AuCu2AgDy4Sr4Te6Se6 [Pm] by r2SCAN+rVV10 => lattice contribution to the thermal conductivity along a at 300 K (Boltzmann transport, r2SCAN functional) 0.56 W/(m K), κ_lat,b (300 K, BTE, r2SCAN) 0.98 W/(m K), phonon thermal conductivity along the c axis at 300 K from r2SCAN Boltzmann transport calculations 0.39 W/(m K), phonon mean free path at 50% cumulative lattice thermal conductivity at 300 K (BTE, r2SCAN) 4.8 nm, Tr(κL)/3 of the isotopically pure material at 300 K (BTE, r2SCAN functional) 0.65 W/(m K), four-phonon contribution to the total scattering rate of heat-carrying phonons at 300 K (BTE, r2SCAN) 14.0 %
Zn2GeSiP4 [I-4] by DFT-r2SCAN => lattice contribution to the thermal conductivity along a at 300 K (Boltzmann transport, r2SCAN functional) 31.26 W/(m K), κ_lat,b (300 K, BTE, r2SCAN) 31.26 W/(m K), phonon thermal conductivity along the c axis at 300 K from r2SCAN Boltzmann transport calculations 29.44 W/(m K), phonon mean free path at 50% cumulative lattice thermal conductivity at 300 K (BTE, r2SCAN) 644.9 nm, Tr(κL)/3 of the isotopically pure material at 300 K (BTE, r2SCAN functional) 31.90 W/(m K), four-phonon contribution to the total scattering rate of heat-carrying phonons at 300 K (BTE, r2SCAN) 6.2 %
SnGeSi4 [R-3m], temperature: 300 by Boltzmann equation in PET-MAD, on a structure that the potential relaxed and DFT didn't => isotropic average of the lattice thermal conductivity κl at 300 K from MLP-based BTE calculations 31.22 W/(m K), largest principal value of the lattice thermal conductivity tensor at 300 K (machine learning interatomic potential, phonon BTE) 40.07 W/(m K), lowest directional lattice thermal conductivity at 300 K from the Boltzmann transport equation with a machine-learning interatomic potential 13.53 W/(m K), ratio of maximum to minimum directional lattice thermal conductivity at 300 K from the Boltzmann transport equation with a machine learning interatomic potential 2.96, isotopically pure mean κL at 300 K (MLIP, BTE) 34.24 W/(m K), mode-averaged relative phonon linewidth ⟨Γ/ω⟩ (MLFF + BTE, 300 K) 0.40 %
Mn3Fe [Pm-3n], double counting: fixed, bands: r2scan, kelvin: 600 by r2SCAN+DMFT at 600 K with a fixed double counting => resistivity change with the assumed scattering rate scaled by 0.1 3 %, S²σ (paramagnetic, DMFT, T = 600 K) 0.3 μW/(cm K²), paramagnetic-state electron thermal conductivity at 600 K from dynamical mean-field theory 13.9 W/(m K)
Pd2Rb4PoSe2S [Pmm2] by DFT-HSE06 => calculated band gap 1.00 eV
Ba2Te7O16 [P1] by DFT-HSE06 => heat of formation -1.26 eV atom⁻¹
SnMnSiO6 [P312], temperature: 300 by Boltzmann equation in r2SCAN+U (remark: without scattering by spins) => average κ_lat (r2SCAN+U, 300 K) 33.6 W/(m K), smallest principal value of the lattice thermal conductivity tensor at 300 K from the Boltzmann transport equation with r²SCAN+U 33.03 W/(m K), κ_lat anisotropy ratio (max/min) at 300 K from BTE calculations using r2SCAN with a Hubbard U correction 1.03
SnP2O7 [P212121] by a calculation of effective masses (r2SCAN on HSE06's structure, without spin-orbit coupling) => energy of the lowest opposite-spin conduction state above the conduction band minimum 0.00 eV, energy separation to the next conduction band at the CBM 1.51 eV, minimum VB1–VB2 splitting over states near the VBM 0.00 eV, effective hole mass mh* along the direction of smallest mass 3.93 mₑ, maximum eigenvalue of the hole effective-mass tensor 7.94 mₑ, energy separation between the VBM and the opposite-spin valence band edge 0.00 eV
CaC2 [P63/mmc] by HSE06+D3 => calculated minimum direct band gap 3.70 eV, crystal density 1.89 g/cm^3, energy above the convex hull of competing phases 256 meV per atom [measured: CaC2 (triclinic): density 2.2 g/cm³ (pycnometric)]
Pt3CdO4 [Pm-3n] by DFT-PBEsol => bulk modulus B0 218 GPa
perrierite-type Ti5Sr4Si4O22 [C2/m] by DFT-r2SCAN => magnetic moment per atom 0.00 Bohr magnetons per atom
Sr3Mg2CdZn3Sb6 [P31m] by DFT-r2SCAN => crystal density 5.18 g/cm^3, energy above the convex hull of competing phases 13 meV per atom, cohesive energy Ec 2.68 eV atom⁻¹
Co5NbTi2Hf2SrSb6 [P3m1], temperature: 300 by Boltzmann equation in PET-MAD, on a structure that the potential relaxed and DFT didn't => isotropic average of the lattice thermal conductivity κl at 300 K from MLP-based BTE calculations 5.97 W/(m K), largest principal value of the lattice thermal conductivity tensor at 300 K (machine learning interatomic potential, phonon BTE) 7.15 W/(m K), lowest directional lattice thermal conductivity at 300 K from the Boltzmann transport equation with a machine-learning interatomic potential 3.62 W/(m K), ratio of maximum to minimum directional lattice thermal conductivity at 300 K from the Boltzmann transport equation with a machine learning interatomic potential 1.97, isotopically pure mean κL at 300 K (MLIP, BTE) 6.01 W/(m K), mode-averaged relative phonon linewidth ⟨Γ/ω⟩ (MLFF + BTE, 300 K) 0.60 %
Ti5Hf5CoCa4SbO28 [P1] by r2SCAN+rVV10 => bulk modulus B0 183 GPa
Ti6AlN4 [P63/mmc] by DFT-r2SCAN => magnetic moment per atom 0.00 Bohr magnetons per atom
ZrScN2 [P4/mmm] by anisotropic Eliashberg theory in r2SCAN => Tc (anisotropic Eliashberg, r2SCAN) 5.9 K